Calculated properties

r2SCAN+rVV10 gives tetragonal Sc4Co in I4/m ((100) in-plane biaxial strain of +1%, no out-of-plane cell relaxation) an electronic DOS in a window of about ±0.2 eV centered on the Fermi energy of 1.098 states/eV per atom.